We ran HSE06 on r²SCAN geometries on a Zn atom (bonded to 4 O at 1.94 to 2.01 Å) in amorphous InGaZnO4 (cooled at 270 K/ps) (defect-free, quenched sample 5) (remark: such values missed their lab check; a learned potential made the glass) and found that its C_Q(⁶⁷Zn) is 18.4 MHz.